According to WC, Al₂PAs (R3m, No. 160) has a hole eff. mass (directional harmonic avg.) of 0.270 m₀.

At the DFT (PBE) level, Cd₂ZnS₃ (C2, No. 5) (+2% (001) biaxial strain) shows a hole eff. mass (directional harmonic avg.) of 0.317 m₀.

At the DFT (PBEsol) level, SrLa₂P₂Cl₂ (Cc, No. 9) shows a hole eff. mass (directional harmonic avg.) of 0.673 m₀.

At the GFN1-xTB (tight binding) level, W₃MoS₄Se₄ (Cm, No. 8) (+1.6% equibiaxial strain in (100), other strain components zero) shows a hole eff. mass (directional harmonic avg.) of 0.716 m₀, a ΔE vs. the undeformed cell of 5.821 meV atom⁻¹ and an average in-plane normal stress (+ tensile, − compressive) of 3.142 GPa.

According to PW91, an atomically thin sheet of Bi₂Te₂S has a hole eff. mass (directional harmonic avg.) of 0.362 m₀.

According to WC, zinc-blende CdSe (F4̄3m, No. 216) has a hole eff. mass (directional harmonic avg.) of 0.116 m₀. Measurements on CdSe (P63mc) find a hole mass of 0.6 m_e (density-of-states).

According to DFT (PBE), HfSiO₄ (Cmmm, No. 65) has a hole eff. mass (directional harmonic avg.) of 1.726 m₀.

At the DFT (PBE) level, Hf₂SiN₄ (I4̄2d, No. 122) (-1.2% (001) biaxial strain) shows a hole eff. mass (directional harmonic avg.) of 0.985 m₀, a ΔE vs. the undeformed cell of 4.076 meV atom⁻¹ and an average in-plane normal stress (+ tensile, − compressive) of -4.243 GPa.

At the DFT (PBEsol) level, Ge₃Sn₃N₈ (P6̄, No. 174) (remark: doubtful) shows a hole eff. mass (directional harmonic avg.) of 1.782 m₀.

According to DFT (PBEsol), beta-Si3N4 (P63/m) (+1% biaxial strain in the (0001) plane) has a hole eff. mass (directional harmonic avg.) of 1.066 m₀, a ΔE vs. the undeformed cell of 3.452 meV atom⁻¹ and an average in-plane normal stress (+ tensile, − compressive) of 5.411 GPa.

At the revTPSS level, ScInGa₂O₆ (P3̄m1, No. 164) shows a hole eff. mass (directional harmonic avg.) of 2.288 m₀.

According to DFT (PBE), KLi₂AuO₂ (I4mm, No. 107) (remark: doubtful) has a hole eff. mass (directional harmonic avg.) of 1.892 m₀.

According to DFT (PBEsol), Ga₂Al₂PAs₃ (Cm, No. 8) has a hole eff. mass (directional harmonic avg.) of 0.200 m₀.

According to DFT-LDA, Cs₂Al₂SO₃ (R3̄m, No. 166) (-0.75% (0001) biaxial strain) has a hole eff. mass (directional harmonic avg.) of 1.868 m₀.

According to DFT (PBEsol), Cd₂GeSiO₆ (R3, No. 146) (remark: doubtful) has a hole eff. mass (directional harmonic avg.) of 2.148 m₀.

According to DFT (PBE), Lu₂ScAlO₆ (P4/mmm, No. 123) (remark: doubtful) has a hole eff. mass (directional harmonic avg.) of 0.688 m₀.